{"compound": "gas-phase electron-impact dissociative ionization e + TaF3(NH2) → TaF2(NH2)⁺ + F + 2e", "method": "r2SCAN-D4//ωB97X-D3(BJ)", "remark": "not checked against measurements", "reaction threshold energy from thermochemistry at 0 K [eV]": 12.92}
{"compound": "the gas-phase dissociative electron attachment e⁻ + InCl2(NH2) → InCl2 + NH2⁻", "method": "ωB97M-V//ωB97X-D3(BJ)", "remark": "not checked against measurements", "reaction threshold energy from thermochemistry at 0 K [eV]": 2.28}
{"compound": "Cl⁻ formation from gaseous SiFClI2 by electron-induced ion-pair dissociation, leaving SiFI2⁺", "method": "ωB97M-V//ωB97X-D3(BJ)", "remark": "not checked against measurements", "reaction threshold energy from thermochemistry at 0 K [eV]": 8.53}
{"compound": "gas-phase dissociative ionization e⁻ + SiF(OEt) → SiF + OEt⁺ (rearranged) + 2 e⁻", "method": "ωB97M-V//ωB97X-D3(BJ)", "remark": "not checked against measurements", "reaction threshold energy from thermochemistry at 0 K [eV]": 11.25}
{"compound": "dissociative (e,2e) reaction of gas-phase CrO2Br leading to neutral CrOBr and the O⁺ ion", "method": "r2SCAN-D4//ωB97X-D3(BJ)", "remark": "not checked against measurements", "reaction threshold energy from thermochemistry at 0 K [eV]": 18.82}
{"compound": "gas-phase ion-pair formation e⁻ + ZnMe(OtBu) → Zn(OtBu)⁺ + CH3⁻ + e⁻", "method": "PBE0-D3(BJ)//ωB97X-D3(BJ)", "remark": "not checked against measurements", "reaction threshold energy from thermochemistry at 0 K [eV]": 11.17}
{"compound": "gas-phase electron-impact dissociative ionization e + NbOCl → NbO⁺ + Cl + 2e", "method": "r2SCAN-D4//ωB97X-D3(BJ)", "remark": "not checked against measurements", "reaction threshold energy from thermochemistry at 0 K [eV]": 12.00}
{"compound": "gas-phase ion-pair formation e⁻ + PMe2(NHMe) → PMe(NHMe)⁺ + CH3⁻ + e⁻", "method": "CCSD(T)//ωB97X-D3(BJ)", "remark": "not checked against measurements", "reaction threshold energy from thermochemistry at 0 K [eV]": 9.28}
{"compound": "F⁻ formation from gaseous InF(OH)2 by electron-induced ion-pair dissociation, leaving In(OH)2⁺", "method": "B2GP-PLYP-D3(BJ)//ωB97X-D3(BJ)", "remark": "not checked against measurements", "reaction threshold energy from thermochemistry at 0 K [eV]": 8.89}
{"compound": "Br-loss channel forming LaBr⁻ in DEA to gaseous LaBr2", "method": "ωB97M-V//ωB97X-D3(BJ)", "remark": "not checked against measurements", "reaction threshold energy from thermochemistry at 0 K [eV]": 3.52}
{"compound": "formation of the PH3⁺/Ni(CO)2⁻ ion pair in electron collisions with free Ni(CO)2(PH3) molecules", "method": "B2GP-PLYP-D3(BJ)//ωB97X-D3(BJ)", "remark": "not checked against measurements; the double hybrid and the other functionals disagree; spin-contaminated", "reaction threshold energy from thermochemistry at 0 K [eV]": 12.45}
{"compound": "gas-phase dissociative ionization e⁻ + HfCpBr → HfCp + Br⁺ + 2 e⁻", "method": "B2GP-PLYP-D3(BJ)//ωB97X-D3(BJ)", "remark": "not checked against measurements; a ground state's spin is unsure; spin-contaminated", "reaction threshold energy from thermochemistry at 0 K [eV]": 16.55}
{"compound": "the gas-phase ion-pair formation e⁻ + RhBr(CO)3 → RhBr(CO)2⁻ + CO⁺ + e⁻", "method": "B2GP-PLYP-D3(BJ)//ωB97X-D3(BJ)", "remark": "not checked against measurements", "reaction threshold energy from thermochemistry at 0 K [eV]": 12.98}
{"compound": "gas-phase dissociative electron attachment e⁻ + BCl2(StBu) → BCl2 + StBu⁻", "method": "r2SCAN-D4//ωB97X-D3(BJ)", "remark": "not checked against measurements", "reaction threshold energy from thermochemistry at 0 K [eV]": 2.24}
{"compound": "the gas-phase dissociative electron attachment e⁻ + ZnMePh → ZnPh + CH3⁻", "method": "ωB97M-V//ωB97X-D3(BJ)", "remark": "not checked against measurements", "reaction threshold energy from thermochemistry at 0 K [eV]": 3.13}
{"compound": "gas-phase dissociative electron attachment e⁻ + EtNH2 → CH2NH2⁻ + CH3", "system": "parent molecule: ethylamine", "method": "PBE0-D3(BJ)//ωB97X-D3(BJ)", "remark": "not checked against measurements", "reaction threshold energy from thermochemistry at 0 K [eV]": 4.08}